compound; system; theory; remark; result
hydroxylated monoclinic ZrO2(-111), with 4.5 bridging OH per nm²; reaction O-H* + Hf(NEtMe)4 → O-Hf(NEtMe)3* + HNEtMe (Hf(NEtMe)4 = tetrakis(ethylmethylamido)hafnium), 1.33 nm² cell, gas at 10 Pa; transition-state theory on r²SCAN+rVV10; "this method missed its lab check on sticking probabilities; includes a rearrangement of the surface; with estimated vibrations"; "log10(r_net / s⁻¹) per site at 150 °C, competing reactions neglected 4.1; log10(r_net / s⁻¹) per site at 250 °C, competing reactions neglected 4.1; log10(r_net / s⁻¹) per site at 350 °C, competing reactions neglected 4.0; log10(r_net / s⁻¹) per site at 450 °C, competing reactions neglected 4.0"
bare Ru(0001); "reaction RuCp2 → C10H9Ru* + H* (by C-H scission; RuCp2 = bis(cyclopentadienyl)ruthenium) at a full inhibitor layer of acetylacetone (enol) (bound by Hacac → C5H7O2* + ½ H2; 2.5 per nm²), less one molecule per cell,, 1.57 nm² cell, gas at 10 Pa"; transition-state theory on rev-vdW-DF2//r²SCAN+rVV10; "not checked against measurements; assumes that the H is carried off; with estimated vibrations"; "log10(r_net / s⁻¹) per site at 150 °C, competing reactions neglected 3.8; log10(r_net / s⁻¹) per site at 250 °C, competing reactions neglected 3.1; log10(r_net / s⁻¹) per site at 350 °C, competing reactions neglected 2.6"
bare Cu(111); "reaction Ru(tmm)(CO)3 → Ru(CO)3* + tmm* (Ru(tmm)(CO)3 = tricarbonyl(trimethylenemethane)ruthenium) at a full inhibitor layer of butylamine (bound by BuNH2 → C4H10N* + ½ H2; 6.1 per nm²), 1.48 nm² cell, gas at 10 Pa"; transition-state theory on rev-vdW-DF2//r²SCAN+rVV10; "not checked against measurements; a surface atom is drawn up, over an unknown barrier; from a constrained structure, not a true saddle; its electronic state is in doubt; the final products' energy is unknown; with estimated vibrations"; "log10(r_net / s⁻¹) per site at 150 °C, competing reactions neglected -36.2; log10(r_net / s⁻¹) per site at 250 °C, competing reactions neglected -29.3; log10(r_net / s⁻¹) per site at 350 °C, competing reactions neglected -24.7"
clean molybdenum (110) surface; "reaction Ru(EtCp)2 → C14H17Ru* + H* (by C-H scission; Ru(EtCp)2 = bis(ethylcyclopentadienyl)ruthenium) at a full inhibitor layer of butanal (bound by butanal → C4H7O* + ½ H2; 5.9 per nm²), less one molecule per cell,, 1.54 nm² cell, gas at 10 Pa"; transition-state theory on optB88-vdW//r²SCAN+rVV10; "not checked against measurements; assumes that the H is carried off; with estimated vibrations"; "log10(r_net / s⁻¹) per site at 150 °C, competing reactions neglected -12.3; log10(r_net / s⁻¹) per site at 250 °C, competing reactions neglected -10.3; log10(r_net / s⁻¹) per site at 350 °C, competing reactions neglected -8.8"
methylated a-SiO2 slab modeling SiOCH, bearing 2.8 Si-CH3 groups and 1.4 OH groups per nm²; "reaction BuCCH → C6H9* + H* (by C-H scission, opening one of the surface's Si-O bonds; BuCCH = 1-hexyne), 1.45 nm² cell, gas at 10 Pa"; transition-state theory on rev-vdW-DF2//r²SCAN+rVV10; "this method missed its lab check on sticking probabilities; one patch of a glass that a learned potential made; the product can fall back, so it assumes a further step that takes 1 s; the slab may have a lower form; with estimated vibrations"; "log10(r_net / s⁻¹) per site at 150 °C, competing reactions neglected -19.8; log10(r_net / s⁻¹) per site at 250 °C, competing reactions neglected -16.2; log10(r_net / s⁻¹) per site at 350 °C, competing reactions neglected -13.8; log10(r_net / s⁻¹) per site at 450 °C, competing reactions neglected -13.2"
a-Al2O3 slab with 7.2 surface OH per nm²; "reaction O-H* + MoO2Cl2 → O-MoO2Cl* + HCl at a full inhibitor layer of 1,2-ethanedithiol (bound by ethanedithiol + OH* → C2H5S2* + H2O; 2.7 per nm²), 1.11 nm² cell, gas at 10 Pa"; transition-state theory on optB88-vdW//r²SCAN+rVV10; "not checked against measurements; one patch of a glass that a learned potential made; the slab has a lower form; with estimated vibrations"; "log10(r_net / s⁻¹) per site at 250 °C, competing reactions neglected -5.7; log10(r_net / s⁻¹) per site at 400 °C, competing reactions neglected -4.8; log10(r_net / s⁻¹) per site at 550 °C, competing reactions neglected -4.2"
a-HfO2 slab with 6.7 surface OH per nm²; "reaction [C6H13S]* + HfCp(NMe2)3 → NMe2* + [C6H13S]Hf(C5H5)(NMe2)2 (HfCp(NMe2)3 = (cyclopentadienyl)tris(dimethylamido)hafnium) at a full inhibitor layer of hexanethiol (bound by HexSH + OH* → C6H13S* + H2O; 4.2 per nm²), 1.19 nm² cell, gas at 10 Pa"; transition-state theory on HSE06-D3(BJ)//r²SCAN+rVV10; "not checked against measurements; a higher saddle may lie on the way; from a constrained structure, not a true saddle; in the adsorbed product the ligand only bridges to the surface; one patch of a glass that a learned potential made; other bonds change too; the separated products may be too high; with estimated vibrations"; "log10(r_net / s⁻¹) per site at 150 °C, competing reactions neglected -34.2; log10(r_net / s⁻¹) per site at 250 °C, competing reactions neglected -29.0; log10(r_net / s⁻¹) per site at 350 °C, competing reactions neglected -25.5"
NH2/NH-terminated amorphous Si3N4 (4.3 NH2/nm², 4.3 NH/nm²); "reaction [CH3O3S]* + HfCp(NMe2)3 → NMe2* + [CH3O3S]Hf(C5H5)(NMe2)2 (HfCp(NMe2)3 = (cyclopentadienyl)tris(dimethylamido)hafnium) at a full inhibitor layer of methanesulfonic acid (bound by MeSO3H + NH2* → CH3SO3* + NH3; 3.4 per nm²), less one molecule per cell,, 1.16 nm² cell, gas at 10 Pa"; transition-state theory on ωB97M-V//r²SCAN+rVV10; "not checked against measurements; a higher saddle may lie on the way; an unconfirmed saddle; its edge-sharing tetrahedra may be unusually reactive; one patch of a glass that a learned potential made; the slab has a lower form; with estimated vibrations"; "log10(r_net / s⁻¹) per site at 150 °C, competing reactions neglected -28.8; log10(r_net / s⁻¹) per site at 250 °C, competing reactions neglected -24.2; log10(r_net / s⁻¹) per site at 350 °C, competing reactions neglected -21.0"
clean tungsten (110) surface; "reaction HfCp(NMe2)3 → Hf(C5H5)(NMe2)2* + NMe2* (HfCp(NMe2)3 = (cyclopentadienyl)tris(dimethylamido)hafnium) at a full inhibitor layer of acetylacetone (enol) (bound by Hacac → C5H7O2* + ½ H2; 2.7 per nm²), 1.48 nm² cell, gas at 10 Pa"; transition-state theory on r²SCAN+rVV10; "not checked against measurements; from a constrained structure, not a true saddle; the final products' energy is unknown; with estimated vibrations"; "log10(r_net / s⁻¹) per site at 150 °C, competing reactions neglected -72.8; log10(r_net / s⁻¹) per site at 250 °C, competing reactions neglected -60.3; log10(r_net / s⁻¹) per site at 350 °C, competing reactions neglected -51.7"
TiN(100) (clean surface); "reaction MoCl5 → MoCl5* (between the inhibitors) at a full inhibitor layer of 1-hexyne (bound by BuCCH → C6H9* + ½ H2; 5.6 per nm²), 1.78 nm² cell, gas at 10 Pa"; transition-state theory on rev-vdW-DF2//r²SCAN+rVV10; "not checked against measurements; from a constrained structure, not a true saddle; other bonds change too; the adsorbed precursor is ionized, so this holds only at about one per cell; the inhibitors move aside, over an unknown barrier; the product can fall back, so it assumes a further step that takes 1 s; the top may be a constrained point on the way into the layer; with estimated vibrations"; "log10(r_net / s⁻¹) per site at 250 °C, competing reactions neglected -4.7; log10(r_net / s⁻¹) per site at 400 °C, competing reactions neglected -3.9; log10(r_net / s⁻¹) per site at 550 °C, competing reactions neglected -3.8"